First-principles data

RuI adsorbed on Ru/Si-terminated CsCl-type RuSi(110) was studied in rev-vdW-DF2, where its shortest adsorbate-to-substrate Ru–Si bond distance equals 2.22 angstrom, its nearest-neighbour distance from adsorbate Ru to surface Ru equals 2.48 angstrom, its shortest adsorbate-to-substrate I–Ru bond distance equals 2.85 angstrom and its adsorbate Ru–I bond length equals 2.70 angstrom.